Simulation summary

Compound & Symmetry & Method & Result \\
\hline
Cs3AgHg2Cl8 & P-3m1 & r2SCAN + SOC & valence spin splitting 0.00 meV; valence spin splitting coefficient α 0.00 eV Å; conduction spin splitting 0.00 meV; conduction spin splitting coefficient α 0.00 eV Å \\
Ca₂PaScP₄ & P2/m & r2SCAN shifted to the HSE06 gap & computed onset above band gap 0.17 eV; onset of direct absorption at 10 per μm 1.62 eV; direct absorption at 589 nm 36 per μm; efficiency of an ideal solar cell 0.5 μm thick by direct absorption 23.3 % \\